DFT results

Formula  Symmetry  System  Theory  Remark  Tr(Δρ$_{0}$)/(3c) (c → 0) [μΩ cm per at.%]
CaSi2  R-3m  interstitial O next to a vacancy of Si, vacancy on the 6c Si site whose nearest neighbor is Si at 2.38 Å  PBEsol + defect scattering theory  not checked against measurements  76.2